DFT results

HISS gives SrAgGe₃ (I4mm) a lowest zone-center optical phonon frequency (negative if imaginary) of 70.54 cm⁻¹.
PET-OMat-S (machine-learned potential) gives Ti₂TaCu (P4/mmm) a lowest zone-center optical phonon frequency (negative if imaginary) of 123.1 cm⁻¹.
HSE predicts that Au₂CdI₄ (I4̄2m) has a lowest zone-center optical phonon frequency (negative if imaginary) of 11.05 cm⁻¹.
PET-MAD-S 1.6 (machine-learned potential) gives ordered Hg₀.₂Cd₀.₈Se (R3m) a lowest zone-center optical phonon frequency (negative if imaginary) of 19.06 cm⁻¹, an isotropic average of the lattice thermal conductivity tensor at 300 K of 1.507 W/(m K), a lattice thermal conductivity κ⊥ (normal to c) at 300 K of 1.745 W/(m K), a phonon thermal conductivity along the c-axis at 300 K of 1.032 W/(m K) and an average lattice thermal conductivity of the isotopically pure crystal at 300 K of 1.521 W/(m K).
r²SCAN predicts that TiTa₃Si₂ (Fmm2) (+0.5% biaxial strain in the (001) plane) has a lowest zone-center optical phonon frequency (negative if imaginary) of 113.5 cm⁻¹.
BEEF-vdW predicts that ordered GaP₀.₅Sb₀.₅ (R3m) has a lowest zone-center optical phonon frequency (negative if imaginary) of 38.47 cm⁻¹.
PET-MAD-S 1.6+D3(BJ) (machine-learned potential) predicts that Cd2Zn3Se4Te (Imm2) has a lowest zone-center optical phonon frequency (negative if imaginary) of 31.60 cm⁻¹.
GGA-PBEsol gives Zr2VB4 (Immm) (-2.4% biaxial strain in the (001) plane) a lowest zone-center optical phonon frequency (negative if imaginary) of 177.7 cm⁻¹.
GGA-PBEsol predicts that ordered Ti₀.₇₅Zr₀.₂₅Ru (Pmmm) has a lowest zone-center optical phonon frequency (negative if imaginary) of 108.7 cm⁻¹, a λe-ph of 0.159 and a conduction-electron mean free path at 300 K of 28.66 nm.
HSE predicts that Fe₂Co₂Al (R3̄m) has a lowest zone-center optical phonon frequency (negative if imaginary) of 195.0 cm⁻¹.
PET-OMat-S (machine-learned potential) gives MnGaGe (P4/nmm) a lowest zone-center optical phonon frequency (negative if imaginary) of 86.46 cm⁻¹.
r²SCAN predicts that ordered Ba₀.₅Ca₁.₅Zn (P4mm) has a lowest zone-center optical phonon frequency (negative if imaginary) of 40.72 cm⁻¹.